When a bilayer of H-WSTe (S-W-Te from the bottom) in AbA BcB stacking (site order: bottom to top, uppercase = anion) is calculated with HSE06 on r²SCAN+rVV10 geometries (remark: not checked against measurements), the calculated band gap is 0.4 eV.

When a rutile TiO2 supercell (16 formula units) containing 1 interstitial H plus 1 Nd substituting for Ti (most favorable arrangement found, P1 symmetry, no external stress) is calculated with HSE06 on r²SCAN+rVV10 geometries (remark: not checked against measurements; the rutile cell is partly reconstructed; the rutile cell can't hold a distortion that may lower it; 4f levels left out), the calculated band gap is 3.5 eV.

When RP-phase Sr5Ti4O13 with 1 Sn_Ti per 2 f.u. (sp. gr. C2, zero external stress) is calculated with HSE06 on r²SCAN+rVV10 geometries (remark: not checked against measurements), the calculated band gap is 3.4 eV.

We ran HSE06 on r²SCAN+rVV10 geometries on the 8-formula-unit perovskite BaZrO3 cell containing 1 Al and 1 Ta in place of Zr atoms (lowest arrangement found, stress-free, space group Pm-3m) (remark: not checked against measurements) and found that its calculated band gap is 4.3 eV.

We ran HSE06 on r²SCAN+rVV10 geometries on antipolar orthorhombic (Pbca) ZrO2 with Er on 6.25% of the cation sites and compensating vacancies on 1.56% of the O sites (clamped to the polar phase's (001) plane at -2% biaxial strain, in its own lowest orientation, one quasi-random Zr30Er2O63 cell) (remark: not checked against measurements; 4f levels left out) and found that its calculated band gap (counting any defect levels) is 4.9 eV.

We ran DFT (r2SCAN) on Hf0.5Zr0.5O2 (polar orthorhombic Pca2₁) doped with Ba on 3.12% of the cation sublattice and charge-balanced by vacancies on 1.56% of O sites (0% biaxial strain relative to the polar phase's (001) plane, lowest-energy orientation for this phase, one Zr16Hf15BaO63 SQS cell) (remark: not checked against measurements) and found that its calculated band gap (counting any defect levels) is 4.3 eV.

When perovskite CaTiO3 with 1 Bi for Ca and 1 Sc for Ti in 8 formula units (one quasi-random cell, stress-free, space group P1) is calculated with DD-PBE0 on r²SCAN+rVV10 geometries (remark: not checked against measurements), the calculated band gap is 3.5 eV.

When polar orthorhombic (Pca21) HfO2 with Al on 12.5% of the cation sites and compensating vacancies on 3.12% of the O sites ((001) film at -2% biaxial strain, one quasi-random Hf28Al4O62 cell, lowest unconstrained path found for polarization reversal in 32 formula units) is calculated with HSE06 on r²SCAN+rVV10 geometries (remark: a more distorted form of the stress-free polar phase is lower), the calculated band gap (at the transition state) is 5.6 eV.